Calculated properties

| crystal | space group | functional | net magnetization [μB/atom] |
|---|---|---|---|
| Ac2UPuN4 | P2/m, monoclinic | r²SCAN | 0.0 |
| Na3Sc2NpS6 | C2/m, monoclinic | r²SCAN | 0.0 |
| FeNbS5 | P21/m | r2SCAN+rVV10 | 0.0 |
| Y3SbSe | Pnma | r2SCAN+rVV10 | 0.0 |
| FeIBr | P-1 | r2SCAN+U+rVV10 | 0.0 |
| ScZr2Au | P4mm, tetragonal | r²SCAN | 0.2 |
| CrSnO4 | C2/m, monoclinic | r2SCAN+U | 0.3 |
| Mn3ICl7 | Cm, monoclinic | r2SCAN+U+rVV10 | 0.5 |